Computed values

amorphous oxide with a metal composition of In:Ga:Zn = 1:1:2, Ga atom (neighbours O at 1.84, 1.87, 1.88 and 1.92 Å; H at 1.96 Å; nearest metal Ga at 2.80 Å; 1.96 Å from the defect) at interstitial H (charge 0; as H on metal; nearest metals Zn at 1.7 Å, Ga at 2.0 Å, Zn at 2.3 Å, Ga at 2.5 Å and Ga at 3.4 Å) / HSE06 on r2SCAN geometries (remark: a learned potential made the glass; the structure isn't a minimum in HSE06; this form is never the stable one in HSE06) / net s spin on the atom (in its PAW sphere) -0.008 electrons / net p spin on the atom (in its PAW sphere) -0.003 electrons / net d spin on the atom (in its PAW sphere) 0.017 electrons
monoclinic HfO2 (space group P2_1/c, monoclinic), Si(Hf)-N(i) associate, charge +2, C1 symmetry, local vibrational mode: the 2nd highest of 4, an asymmetric O-N-O stretch / r²SCAN (remark: its lab check passed, but had no case like this) / isotope shift of the harmonic wavenumber (¹⁵N in place of ¹⁴N at the defect's N) -25.1 cm-1
monoclinic ZrO2 (space group P21/c), F on O's site next to interstitial F, charge 0, on the O site with 3 Zr at 2.05 to 2.16 Å, atom: Zr with 6 O at 2.05 to 2.33 Å and 2 F at 2.31 to 2.44 Å, 2.3 Å from the defect / r²SCAN / Bader charge of Zr (ground state) 2.69 e / change in the Bader charge of Zr (from the perfect crystal) 0.03 e
B31 NiSi, migration of the B(Si)–V(Si) pair, path: the lowest for long-range travel along one line / RPBE (remark: a rival form or path lies close; not checked against measurements) / migration volume (positive if pressure raises the barrier) 3.2 Å³ / slope of the migration barrier with tensile biaxial strain in the (001) plane 3 meV/% / slope of the migration barrier with tensile strain under uniaxial stress along [100] -33 meV/%
the gas-phase dissociative ionization e⁻ + CaBr → Ca + Br⁺ + 2 e⁻ / r2SCAN-D4//ωB97X-D3(BJ) (remark: not checked against measurements) / thermochemical threshold energy at 0 K 15.80 eV
interstitial molecular N2 in amorphous Ga2O3, cavity-adjacent position occupied in the 0 charge state by molecular N2, both N atoms uncoordinated by metal, εF at the CBM, chemical potential taken from N2 gas / HSE06 (relaxed in HSE06) (remark: a learned potential made the glass; not checked against measurements; without dispersion; one site in one model) / formation energy (charge 0) 2.05 eV
clean α-Al2O3(0001) surface, ligand transfer O* + CF4 → O-CF3* + F*, which hands F to a top Al atom (originally bonded to 3 O), surface area of 1.37 nm² per cell / HSE06-D3(BJ)//r2SCAN+rVV10 (remark: not checked against measurements) / adsorption energy before reaction (negative if bound) -0.34 eV / reaction energy (from the separated reactants to the product, at the best site found) -1.44 eV
5-layer stack of BN in Ab Bc Ca Bc Ca stacking, stacking sequence read from the bottom up, capital letters denote anions / rev-vdW-DF2 (remark: not checked against measurements) / lattice constant (fixed at the lone layer's) 2.509 Å / interlayer binding energy (per interface) 21.32 meV/Å² / electrostatic potential step (vacuum above minus below) 275.2 mV / out-of-plane 2D polarization (positive upward) 2.437 pC/m
gas-phase dissociative ionization e⁻ + SnH2(NCMe) → SnH2 + MeCN⁺ + 2 e⁻, NCMe: acetonitrile / PBE0-D3(BJ)//ωB97X-D3(BJ) (remark: not checked against measurements) / thermochemical threshold energy at 0 K 12.42 eV
monolayer GaS on a polar monolayer of α-In2Se3, 2×2 on √3×√3 cells, rotated by 30°, the polar layer strained to fit, the polar layer's dipole towards GaS, which lies on its fourfold side / HSE06 on r2SCAN+rVV10 geometries (remark: not checked against measurements) / conduction band offset (GaS's edge minus the polar layer's) 0.669 eV / conduction band edge of GaS relative to the vacuum below the polar layer -4.939 eV
nitrogen-containing SiO2 on the ±(0001) surfaces of 4H-SiC, C dangling bond (backed by three Si, a C adatom over a second-layer C) (charge +1; at the interface at the Si face (0001) of 4H-SiC; nearest its centre are C at 0.0 Å, C at 1.7 Å and Si at 1.9 Å) in a stack / PBEsol on HSE06 geometries (remark: atoms' shifts narrowly missed their lab check; one small model of the interface) / initial-state C 1s binding-energy shift caused by the defect (one atom 0.0 Å from the defect's centre) 1.71 eV / initial-state C 1s binding-energy shift caused by the defect (one atom 1.7 Å from the defect's centre) 2.31 eV / initial-state Si 2p binding-energy shift caused by the defect (mean over 3 atoms 1.9 Å from the defect's centre) 0.95 eV / initial-state O 1s binding-energy shift caused by the defect (one atom 3.2 Å from the defect's centre) 0.45 eV / initial-state C 1s binding-energy shift caused by the defect (mean over 5 atoms 3.3 Å from the defect's centre) 0.58 eV / initial-state C 1s binding-energy shift caused by the defect (one atom 3.4 Å from the defect's centre) 0.59 eV
gaseous Ge(OAc)2, name: bis(acetato)germanium / ωB97M-V without VV10//ωB97X-D3(BJ) (remark: not checked against measurements) / mean static electronic polarizability 13.5 Å³